First-principles data

(2×1)-reconstructed Si(100) with each dimer capped by one OH and one H (OH groups all on the same side of the row), reaction O-H* + Ru(dmbd)(CO)3 → O-Ru(CO)3(dmbd·H)* (Ru(dmbd)(CO)3 = tricarbonyl(2,3-dimethylbutadiene)ruthenium), 1.18 nm² supercell
functional: ωB97M-V//r2SCAN+rVV10
remark: r2SCAN+rVV10 missed its lab check on barriers; the saddle may be that of another motion
surface reaction barrier starting from the adsorbed state: 1.55 eV
transition-state energy relative to the separated reactants: 0.82 eV

clean TiN(100), reaction Si2Cl6 → SiCl3* + SiCl3* at a full inhibitor layer of aniline (bound by aniline → C6H6N* + ½ H2; 4.5 per nm²), 1.78 nm² supercell
functional: optB88-vdW//r2SCAN+rVV10
remark: not checked against measurements; a higher saddle may lie on the way; its electronic state is in doubt; other bonds change too; the inhibitors move aside, over an unknown barrier
surface reaction barrier starting from the adsorbed state: 2.87 eV

W(110)-(2×1)-O (0.5 ML, threefold hollow sites), reaction Ru(tmm)(CO)3 → Ru(CO)3* + tmm* (Ru(tmm)(CO)3 = tricarbonyl(trimethylenemethane)ruthenium), 1.13 nm² supercell
functional: rev-vdW-DF2//r2SCAN+rVV10
remark: r2SCAN+rVV10 missed its lab check on barriers; a bond of the adsorbed molecule is much longer than in the gas; a lower, reacted state exists; a structure isn't fully relaxed; the saddle covers only part of the step; the saddle may be that of another motion
surface reaction barrier starting from the adsorbed state: 0.99 eV

hydroxylated monoclinic HfO2(-111), with 2.3 terminal OH and 2.3 bridging OH per nm², reaction C4H9S* → C4H8 + S* + H* at a full inhibitor layer of butanethiol (bound by BuSH + OH* → C4H9S* + H2O; 3.8 per nm²), 1.31 nm² cell
functional: r2SCAN+rVV10
remark: this method missed its lab check on layers' densities and losses
E$_{a}$: 2.73 eV
reaction energy to the adsorbed products: 1.94 eV
reaction energy after desorption of the gaseous product: 2.58 eV
E$_{des}$ of the gaseous product: 0.64 eV

disordered RuO2 layer on Ru(0001), with 3.8 OH per nm² (a model of ruthenium's native oxide), carrying the product of O-H* + MoOF4 → O-MoOF3* + HF, reaction MoOF3* + H2 → MoHF3(OH)*, 1.57 nm² supercell
functional: r2SCAN+rVV10
remark: not checked against measurements; one patch of a glass that a learned potential made
surface reaction barrier starting from the adsorbed state: 1.94 eV
transition-state energy relative to the separated reactants: 1.82 eV
ΔE, separated reactants → adsorbed products: 0.98 eV

clean (111) facet of Cu, reaction C2H2N3* + H2O → triazole + OH* at a full inhibitor layer of 1,2,4-triazole (bound by triazole → C2H2N3* + ½ H2; 5.4 per nm²), 1.48 nm² supercell
functional: rev-vdW-DF2//r2SCAN+rVV10
remark: r2SCAN+rVV10 missed its lab check on layers' densities and losses; from a constrained structure, not a true saddle; includes a rearrangement of the surface; other bonds change too
surface reaction barrier starting from the adsorbed state: 0.25 eV

methylated amorphous SiO2 (a model of SiOCH), with 2.8 Si-CH3 and 1.4 OH per nm², carrying the product of O-H* + Mo(MeCp)(CO)2(NO) → O-Mo(CO)2(NO)* + MeCpH, reaction Mo(CO)2(NO)* + H2 → MoH(CO)2(NO)* + H* (with that H on an atom that held the fragment), 1.45 nm² supercell
functional: rev-vdW-DF2//r2SCAN+rVV10
remark: not checked against measurements; one patch of a glass that a learned potential made; the slab may have a lower form
surface reaction barrier starting from the adsorbed state: 0.94 eV
transition-state energy relative to the separated reactants: 0.93 eV
ΔE, separated reactants → adsorbed products: 0.79 eV

β-Si3N4(0001) with 6.0 OH and 6.0 NH per nm², carrying the product of O-H* + Mo(NtBu)2(NMe2)2 → O-Mo(NtBu)2(NMe2)* + HNMe2, reaction Mo(NtBu)2(NMe2)* + H2 → MoH(NtBu)(NHtBu)(NMe2)*, 1.50 nm² cell
functional: optB88-vdW//r2SCAN+rVV10
remark: not checked against measurements; a lower path may exist; the precursor's own reaction is doubtful; the slab has a lower form
surface reaction barrier starting from the adsorbed state: 1.59 eV
transition-state energy relative to the separated reactants: 1.48 eV

amorphous WO3 with 4.1 OH per nm² (a model of tungsten's native oxide), carrying the product of Mo(PhEt)2 → Mo(PhEt)* + PhEt, reaction Mo(PhEt)* + H2 → Mo(H2)* + PhEt, 1.46 nm² supercell
functional: optB88-vdW//r2SCAN+rVV10
remark: not checked against measurements; a lower path may exist; from a constrained structure, not a true saddle; one patch of a glass that a learned potential made; the precursor's own reaction is doubtful
surface reaction barrier starting from the adsorbed state: 1.14 eV
transition-state energy relative to the separated reactants: 0.99 eV

a-Al$_{2}$O$_{3}$ (7.2 OH/nm²), reaction C10H23OSi* + H2 → C10H24OSi + H* at a full inhibitor layer of (dimethylamino)dimethyl(octyl)silane (bound by SiMe2(nOct)(NMe2) + H* → SiC10H23* + C2H7N; 2.7 per nm²), 1.11 nm² supercell
functional: rev-vdW-DF2//r2SCAN+rVV10
remark: r2SCAN+rVV10 missed its lab check on layers' densities and losses; crowded by its periodic images; includes a surface proton's move; one patch of a glass that a learned potential made; the slab has a lower form
surface reaction barrier starting from the adsorbed state: 1.77 eV

Mo(110), with half a layer of O in threefold hollows (2×1), reaction RuCp2 → Ru(C5H5)* + C5H5* (RuCp2 = bis(cyclopentadienyl)ruthenium), 1.12 nm² cell
functional: optB88-vdW//r2SCAN+rVV10
remark: r2SCAN+rVV10 missed its lab check on barriers; a higher saddle may lie on the way
surface reaction barrier starting from the adsorbed state: 1.13 eV
transition-state energy relative to the separated reactants: 0.32 eV

clean (0001) facet of Ru, reaction Hf(MeCp)2Me(OMe) → C14H19HfO* + H* (by C-H scission; Hf(MeCp)2Me(OMe) = methoxo(methyl)bis(methylcyclopentadienyl)hafnium), 1.01 nm² supercell
functional: optB88-vdW//r2SCAN+rVV10
remark: r2SCAN+rVV10 missed its lab check on barriers; crowded by its periodic images; other bonds change too; the adsorbed molecule has a nearly broken bond
surface reaction barrier starting from the adsorbed state: 0.16 eV

amorphous Ta$_{2}$O$_{5}$ (4.7 OH·nm⁻²) following chemisorption of Mo(cht)(CO)$_{3}$ as Mo(cht)(CO)$_{2}$* + CO, reaction Mo(cht)(CO)2* + H2 → Mo(cht)(CO)2(H2) (which leaves the surface), 1.27 nm² supercell
functional: ωB97M-V//r2SCAN+rVV10
remark: not checked against measurements; one patch of a glass that a learned potential made; the slab has a lower form
surface reaction barrier starting from the adsorbed state: 0.85 eV
transition-state energy relative to the separated reactants: 0.69 eV
ΔE, separated reactants → adsorbed products: 0.29 eV
reaction energy from the separated reactants to the separated products: 1.41 eV
E$_{des}$ of the gaseous product: 1.12 eV